DFT results

Crystal & Symmetry & System & Theory & Site-averaged isomer shift δ$_{IS}$ (rel. to SmPd$_{3}$ source) [mm/s] \\
\hline
Gd$_{3}$BiO$_{4}$Cl$_{4}$ & Amm2 & Mössbauer hyperfine parameters of 155Gd & r²SCAN & 0.55 \\
Gd$_{6}$Co$_{2}$Al & Immm & Mössbauer hyperfine parameters of 155Gd & r²SCAN & 0.12 \\
Gd$_{2}$SiO$_{4}$Te & Pbcm & Mössbauer hyperfine parameters of 155Gd & r²SCAN & 0.63 \\
K$_{3}$GdSi$_{2}$O$_{7}$ & P6$_{3}$/mcm & Mössbauer hyperfine parameters of 155Gd & r²SCAN & 0.51 \\
CeGd$_{3}$S$_{4}$ & C2/m & Mössbauer hyperfine parameters of 155Gd & r²SCAN & 0.71 \\